{"formula": "amorphous phase of In-Ga-Zn-O with 2:1:3 cation stoichiometry", "case": "O atom (neighbours Zn at 1.94 Å (which has 4 O), Zn at 2.00 Å (4 O), In at 2.11 Å (5 O), In at 2.44 Å (4 O); 3.03 Å from the defect) at an O vacancy with one H 3.0 Å away (charge 0; as H on metal; the missing O was bonded to 2 In and 2 Zn; the metals nearest to the vacant site are In at 1.8 Å, Zn at 2.1 Å, Zn at 2.1 Å, Zn at 2.5 Å and Zn at 3.4 Å)", "xc": "DFT-r2SCAN", "remark": "a learned potential made the glass; the structure isn't a minimum in HSE06; this form is never the stable one in HSE06", "s-orbital spin population in the atom's PAW sphere [electrons]": 0.005, "α minus β p-electron population in the atom's PAW sphere [electrons]": 0.056}
{"formula": "low-density amorphous InGaZnO₄ (5.53 g/cm³)", "case": "O atom (neighbours Ga at 1.84 Å (which has 3 O), Ga at 1.84 Å (4 O), Zn at 2.04 Å (5 O); 2.45 Å from the defect) at an O vacancy with one H 2.3 Å away (charge 0; as H on metal; the missing O was bonded to 1 Ga and 2 Zn; the metals nearest to the vacant site are Ga at 1.6 Å, Zn at 2.0 Å, Zn at 2.7 Å, Ga at 3.0 Å and Ga at 3.7 Å)", "xc": "HSE06 on r²SCAN geometries", "remark": "a learned potential made the glass; the structure isn't a minimum in HSE06; it may ionize in a larger cell; this form is never the stable one in HSE06", "s-orbital spin population in the atom's PAW sphere [electrons]": 0.005, "α minus β p-electron population in the atom's PAW sphere [electrons]": 0.043}
{"formula": "amorphous GaZnO_x (Ga/Zn = 1/1)", "case": "Zn atom (neighbours O at 1.95, 1.98, 1.98 and 2.13 Å; nearest metal Zn at 2.66 Å; 4.02 Å from the defect) at an O vacancy holding one H (charge 0; as H on metal; the missing O was bonded to 1 Ga and 3 Zn; nearest metals Zn at 1.9 Å, Zn at 2.1 Å, Ga at 2.1 Å, Zn at 3.0 Å and Ga at 3.3 Å)", "xc": "HSE06 on r²SCAN geometries", "remark": "a learned potential made the glass; the structure isn't a minimum in HSE06; it may ionize in a larger cell; this form is never the stable one in HSE06", "s-orbital spin population in the atom's PAW sphere [electrons]": 0.021, "α minus β p-electron population in the atom's PAW sphere [electrons]": 0.011, "on-site d spin population (PAW sphere) [electrons]": 0.007}
{"formula": "amorphous phase of In-Ga-Zn-O with 2:1:1 cation stoichiometry", "case": "In atom (neighbours O at 2.05, 2.09, 2.12, 2.19 and 2.34 Å; nearest metal Ga at 2.95 Å; 2.66 Å from the defect) at an O vacancy (charge +1; the missing O was bonded to 2 In, 1 Ga and 1 Zn; nearest metals Ga at 2.2 Å, Zn at 2.2 Å, In at 2.4 Å, In at 2.7 Å and In at 3.2 Å)", "xc": "LAK on r²SCAN geometries", "remark": "a learned potential made the glass; this form is never the stable one in HSE06", "s-orbital spin population in the atom's PAW sphere [electrons]": 0.008, "α minus β p-electron population in the atom's PAW sphere [electrons]": 0.005, "on-site d spin population (PAW sphere) [electrons]": 0.007}
{"formula": "amorphous phase of In-Ga-Zn-O with 1:3:6 cation stoichiometry", "case": "O atom (neighbours Zn at 1.95 Å (which has 4 O), Zn at 2.00 Å (4 O), Zn at 2.11 Å (4 O), In at 2.52 Å (4 O); 4.33 Å from the defect) at an O vacancy holding one H (charge 0; as H on metal; the missing O was bonded to 1 In, 1 Ga and 2 Zn; nearest metals Ga at 1.9 Å, Zn at 2.0 Å, Zn at 2.3 Å, In at 2.8 Å and Ga at 3.6 Å)", "xc": "HSE06 on r²SCAN geometries", "remark": "a learned potential made the glass; it may ionize in a larger cell; this form is never the stable one in HSE06", "s-orbital spin population in the atom's PAW sphere [electrons]": 0.018, "α minus β p-electron population in the atom's PAW sphere [electrons]": 0.070}
{"formula": "amorphous InGaO_x (In/Ga = 1/1)", "case": "Ga atom (neighbours O at 1.85, 1.86 and 1.86 Å; nearest metal Ga at 3.05 Å; 1.95 Å from the defect) with the most spin in its sphere at an O vacancy holding one H (charge 0; as H on metal; the missing O was bonded to 2 In and 1 Ga; nearest metals Ga at 2.0 Å, In at 2.0 Å, In at 2.1 Å, In at 3.7 Å and Ga at 3.7 Å)", "xc": "DFT-r2SCAN", "remark": "a learned potential made the glass; it may ionize in a larger cell; this form is never the stable one in HSE06", "s-orbital spin population in the atom's PAW sphere [electrons]": 0.139, "α minus β p-electron population in the atom's PAW sphere [electrons]": 0.101, "on-site d spin population (PAW sphere) [electrons]": 0.004}
{"formula": "amorphous phase of In-Ga-Zn-O with 1:4:1 cation stoichiometry", "case": "Ga atom (neighbours O at 1.87, 1.90 and 1.90 Å; nearest metal Ga at 3.03 Å; 1.72 Å from the defect) with the most spin in its sphere at an O vacancy with one H 2.3 Å away (charge 0; as H on metal; the missing O was bonded to 1 In and 2 Ga; the metals nearest to the vacant site are Ga at 1.7 Å, Ga at 2.0 Å, In at 2.2 Å, Zn at 3.1 Å and Ga at 3.2 Å)", "xc": "HSE06 on r²SCAN geometries", "remark": "a learned potential made the glass; this form is never the stable one in HSE06", "s-orbital spin population in the atom's PAW sphere [electrons]": 0.156, "α minus β p-electron population in the atom's PAW sphere [electrons]": 0.121, "on-site d spin population (PAW sphere) [electrons]": 0.008}